[r2SCAN] Hf4FeCo(101) (I422), top layer Hf, then Fe: work function = 3.9 eV
[HSE06] Cd4Te2SeS (I-42m), In_Cd: transition level above valence band (+1/0) = 1.36 eV, transition level below conduction band (+1/0) = 0.01 eV
[r2SCAN] NiPt5 (Cmmm), (010) surface, ending in 2 Pt over NiPt: tensile surface stress averaged over directions = 3.2 N/m
[r2SCAN] In3Ga5O12 (Ia-3d), neutral Vac_Ga, under gallium-rich conditions, 24d position at fractional coordinates 0.38, 0, 0.25: formation energy = 8.1 eV
[r²SCAN+rVV10 with HSE06 band edges] Cu2HgSiTe3S (Cm), P_Si: unpaired electrons (charge +1) = 0.00, unpaired electrons (charge 0) = 1
[r²SCAN with HSE06 band edges] barium hydroxide bromide (Ba(OH)Br) (Pnma), Vac_Br: zero phonon line (hole capture at charge 0) = 4.52 eV, relaxation energy (hole capture at charge 0) = 0.94 eV, mean phonon energy (hole capture at charge 0) = 45 meV, classical barrier to nonradiative capture (hole capture at charge 0) = 3.42 eV, emission peak if radiative (hole capture at charge 0) = 3.58 eV, emission width at 300 K (hole capture at charge 0) = 0.58 eV
[HSE06] germanium (Ge), Sn_Ge-Si_Ge associate: binding energy (positive if they attract) (Si_Ge(0) + Sn_Ge(0) → Si_Ge–Sn_Ge(0)) = -0.01 eV
[HSE06] CuGaGeTe4(101) (I-4), top layer Te, then Cu, from the bulk band edges: ionization energy = 5.6 eV